Calculated properties

When B at the symmetric Σ9 (114)[1-10] tilt GB in Mo (bcc) (interstitial occupancy, solute areal density of 2.37×10¹⁴ cm⁻²) is calculated with PBEsol + Landauer transport (remark: the same calculation in r2SCAN missed its lab check on pure metals' clean boundaries), the solute-induced increase in specific grain boundary resistance is 0.028 fΩ m², the specific resistance (resistance × area) is 0.869 fΩ m², the R̄ is 52.4 % and the Landauer conductance per unit cross-sectional area is 0.6032 ×10¹⁵ S/m².